DFT results

Formula, Symmetry, Theory, Remark, Result
VMo3Cu4Al4, "I4mm, tetragonal", r²SCAN, -, theoretical density 6.994 g/cc; mean nearest-neighbor separation 2.552 Å; a 4.431 Å; cell length c 16.95 Å; V–neighbour distance averaged over the 14 closest atoms 2.825 Å; Mo–neighbour distance averaged over the 14 closest atoms 2.827 Å
Al2Cu2S2TeSe, "Cm, monoclinic", HSE06, -, theoretical density 4.767 g/cc; mean nearest-neighbor separation 2.384 Å; a 14.19 Å; b-axis length 3.699 Å; cell length c 6.448 Å; β angle of the conventional unit cell 111.6 deg
Ge3In2S6, R3m, r²SCAN+rVV10, -, theoretical density 4.394 g/cc; mean nearest-neighbor separation 2.516 Å; a 3.711 Å; cell length c 60.84 Å; In-site bond length averaged over the 6 nearest neighbours 2.646 Å
Y2BiSbSe6, "Pm, monoclinic", r²SCAN, -, theoretical density 6.006 g/cc; mean nearest-neighbor separation 2.787 Å; a 7.802 Å; b-axis length 4.201 Å; cell length c 8.300 Å; β angle of the conventional unit cell 93.30 deg
CaScTaAu2, "I-4m2, tetragonal", r²SCAN, -, theoretical density 9.554 g/cc; mean nearest-neighbor separation 2.843 Å; a 4.444 Å; cell length c 11.61 Å; Au-site bond length averaged over the 5 nearest neighbours 2.710 Å
Na2MgZnB2N4, "C222, orthorhombic", r²SCAN, -, theoretical density 2.454 g/cc; mean nearest-neighbor separation 1.683 Å; a 5.688 Å; b-axis length 8.922 Å; cell length c 5.688 Å; Mg–neighbour distance averaged over the 4 closest atoms 2.219 Å
HfNbCN, "I41md, tetragonal", r²SCAN, -, theoretical density 10.70 g/cc; mean nearest-neighbor separation 2.217 Å; a 4.508 Å; cell length c 9.083 Å; Nb-site bond length averaged over the 6 nearest neighbours 2.267 Å
TcAgF6, "R-3, rhombohedral", PBEsol, -, theoretical density 4.439 g/cc; cell length c 14.91 Å
Al2B5N6P, R3m, r²SCAN, -, theoretical density 3.304 g/cc; mean nearest-neighbor separation 1.629 Å; a 2.825 Å; cell length c 48.65 Å; Al-site bond length averaged over the 4 nearest neighbours 1.811 Å
NaLiBr2, "P4/mmm, tetragonal", PBEsol, -, theoretical density 3.393 g/cc; mean nearest-neighbor separation 2.852 Å; Na–neighbour distance averaged over the 6 closest atoms 2.853 Å; Li–neighbour distance averaged over the 6 closest atoms 2.853 Å
Mg2Y2Au2AgZn, P-4m2, r²SCAN, -, theoretical density 8.090 g/cc; mean nearest-neighbor separation 2.972 Å; a 4.862 Å; cell length c 6.890 Å; Y-site bond length averaged over the 8 nearest neighbours 2.980 Å
BeCd4S2Se3, "Imm2, orthorhombic", r²SCAN, -, theoretical density 5.081 g/cc; mean nearest-neighbor separation 2.489 Å; a 4.049 Å; b-axis length 4.087 Å; cell length c 30.00 Å; Be-site bond length averaged over the 4 nearest neighbours 2.294 Å
AlGaPSb, "Pmc21, orthorhombic", HSE06, -, theoretical density 4.230 g/cc; mean nearest-neighbor separation 2.450 Å; a 4.095 Å; b-axis length 7.093 Å; cell length c 6.743 Å; Al–neighbour distance averaged over the 4 closest atoms 2.502 Å
CGe4Si, "P3m1, trigonal", r²SCAN, -, theoretical density 4.881 g/cc; mean nearest-neighbor separation 2.208 Å; a 3.750 Å; cell length c 9.236 Å; C-site bond length averaged over the 4 nearest neighbours 2.180 Å
AgSbS, "C2/m, monoclinic", r²SCAN, -, theoretical density 5.869 g/cc; mean nearest-neighbor separation 2.492 Å; a 7.786 Å; b-axis length 4.404 Å; cell length c 8.642 Å; β angle of the conventional unit cell 91.92 deg
ScIrCu6, "Fm-3m, cubic", r²SCAN, -, theoretical density 9.951 g/cc; mean nearest-neighbor separation 2.632 Å; a 7.446 Å; Cu-site bond length averaged over the 12 nearest neighbours 2.632 Å
Ti5GaAl4, "P4/mmm, tetragonal", r²SCAN, -, theoretical density 4.344 g/cc; mean nearest-neighbor separation 2.803 Å; a 2.806 Å; cell length c 20.25 Å; Ga-site bond length averaged over the 12 nearest neighbours 2.798 Å
Ga3B2Bi5, I-4m2, r²SCAN, -, theoretical density 7.747 g/cc; mean nearest-neighbor separation 2.569 Å; a 4.228 Å; cell length c 30.59 Å; B-site bond length averaged over the 4 nearest neighbours 2.486 Å
HfSe, "P-6m2, hexagonal", r²SCAN, -, theoretical density 11.12 g/cc; mean nearest-neighbor separation 2.712 Å; a 3.510 Å; cell length c 3.604 Å; Hf-site bond length averaged over the 6 nearest neighbours 2.712 Å
CuAl3, P21/m, r²SCAN, -, theoretical density 4.101 g/cc; mean nearest-neighbor separation 2.605 Å; a 5.471 Å; b-axis length 2.806 Å; cell length c 8.045 Å; β angle of the conventional unit cell 108.7 deg
As2S2Te, "R3m, rhombohedral", r²SCAN+rVV10, -, theoretical density 5.000 g/cc; mean nearest-neighbor separation 2.645 Å; a 3.763 Å; cell length c 27.75 Å; As-site bond length averaged over the 6 nearest neighbours 2.674 Å
Sc2GaN3, "Pmmm, orthorhombic", HSE06, -, theoretical density 5.203 g/cc; mean nearest-neighbor separation 2.182 Å; a 3.115 Å; b-axis length 4.441 Å; cell length c 9.303 Å; Ga-site bond length averaged over the 6 nearest neighbours 2.192 Å
SnHg2TeSSe, "P21, monoclinic", PBEsol, doubtful, theoretical density 6.965 g/cc
Hg3S2Se, "Immm, orthorhombic", PBEsol, -, theoretical density 9.764 g/cc; mean nearest-neighbor separation 2.715 Å; a 3.884 Å; b-axis length 5.579 Å; cell length c 11.70 Å; Hg-site bond length averaged over the 6 nearest neighbours 2.765 Å
Na2AgBi, Cmcm, r²SCAN, -, theoretical density 5.493 g/cc; mean nearest-neighbor separation 3.011 Å; a 9.388 Å; b-axis length 8.057 Å; cell length c 5.801 Å; Bi-site bond length averaged over the 2 nearest neighbours 2.799 Å
Bi2Se5, "C2/m, monoclinic", rVV10, -, theoretical density 6.450 g/cc; mean nearest-neighbor separation 2.744 Å; a 13.53 Å; b-axis length 4.005 Å; cell length c 8.948 Å; β angle of the conventional unit cell 120.3 deg
CdHg3O4, "Pm, monoclinic", rVV10, -, theoretical density 9.971 g/cc; mean nearest-neighbor separation 2.094 Å; a 3.553 Å; b-axis length 5.334 Å; cell length c 6.949 Å; β angle of the conventional unit cell 100.2 deg
HfZr3C, Pm-3m, r²SCAN, -, theoretical density 7.845 g/cc; mean nearest-neighbor separation 2.498 Å; a 4.614 Å; C-site bond length averaged over the 6 nearest neighbours 2.307 Å
Al2ZnSnN4, "Pm, monoclinic", PBEsol, -, theoretical density 5.127 g/cc; mean nearest-neighbor separation 1.922 Å; a 5.276 Å; b-axis length 3.237 Å; cell length c 5.577 Å; β angle of the conventional unit cell 90.00 deg
Pb2Ge2SeSTe2, Pm, HSE06, -, theoretical density 6.671 g/cc; a 7.570 Å; b-axis length 4.239 Å; cell length c 7.603 Å; β angle of the conventional unit cell 109.1 deg; Ge-site bond length averaged over the 6 nearest neighbours 2.969 Å
CaGeIn4Se8, "R3m, rhombohedral", r²SCAN, -, theoretical density 5.136 g/cc; mean nearest-neighbor separation 2.687 Å; a 8.228 Å; cell length c 19.91 Å; Se-site bond length averaged over the 4 nearest neighbours 2.768 Å
BaLaZr2O5, "P4/mmm, tetragonal", r²SCAN, -, theoretical density 6.447 g/cc; mean nearest-neighbor separation 2.274 Å; a 4.198 Å; cell length c 7.874 Å; Zr-site bond length averaged over the 5 nearest neighbours 2.110 Å